Computed values

GGA-PBEsol run on W2Co (Fmmm) finished: formation energy from the elements = 0.08 eV atom⁻¹
AM05 run on Sn2Au3Co3 (R-3m) (remark: doubtful: it includes the strain energy of another functional's geometry) finished: formation energy from the elements = 0.22 eV atom⁻¹
GGA-PBEsol run on NbTaN2 (P4/mmm) finished: formation energy from the elements = -1.15 eV atom⁻¹
LDA run on Sn4S7Se (P3m1) (remark: doubtful: it includes the strain energy of another functional's geometry) finished: formation energy from the elements = -0.49 eV atom⁻¹
GGA-PBE run on SnHfPb2O6 (I4mm) (remark: doubtful: it includes the strain energy of another functional's geometry) finished: formation energy from the elements = -1.95 eV atom⁻¹
PW91 run on magnesium germanium nitride (MgGeN2) (P3m1) finished: formation energy from the elements = -0.50 eV atom⁻¹
GGA-PBE run on RuCo3Si8 (R-3m) finished: formation energy from the elements = -0.42 eV atom⁻¹
LDA run on manganese disulfide (MnS2) (Pnma) (remark: doubtful: it includes the strain energy of another functional's geometry) finished: formation energy from the elements = -0.66 eV atom⁻¹ [experiment: MnS2 (Pa-3): formation enthalpy = -53.5 kcal/mol (298 K)]
SCAN run on Ni2Pt2GeSi3 (Pm) (remark: doubtful: it includes the strain energy of another functional's geometry) finished: formation energy from the elements = -0.63 eV atom⁻¹
optB88-vdW run on Zr6CN5 (C2/m) (remark: doubtful: it includes the strain energy of another functional's geometry) finished: formation energy from the elements = -2.02 eV atom⁻¹
GGA-PBE run on PbMn2Sm2 (P4/mbm) finished: formation energy from the elements = 0.00 eV atom⁻¹
PBE+U run on Cr3LaSr2O8 (P4/mmm) finished: formation energy from the elements = -2.80 eV atom⁻¹
r²SCAN run on ScAlO3 (P3m1) (remark: doubtful: it includes the strain energy of another functional's geometry) finished: formation energy from the elements = -3.43 eV atom⁻¹
GGA-PBEsol run on MoWN2 (P3m1) finished: formation energy from the elements = -0.52 eV atom⁻¹
GGA-PBE run on Ru3OsAs8 (C2/m) (remark: doubtful: it includes the strain energy of another functional's geometry) finished: formation energy from the elements = -0.31 eV atom⁻¹
PBE+D4 run on BiLiCl4 (C2/m) finished: formation energy from the elements = -1.37 eV atom⁻¹